{"compound": "Pr₁₂Ni₆Ge", "space_group": "Im3̄", "method": "r²SCAN", "bulk elastic modulus [GPa]": 47}
{"compound": "AgCuAl₂Te₂Se₂", "space_group": "C2", "method": "the study of doping limits (r2SCAN+rVV10, against HSE06's band edges)", "n-type doping limit below the conduction band minimum [eV]": 0.98, "p-type Fermi-level pinning energy above the valence-band maximum [eV]": 0.04}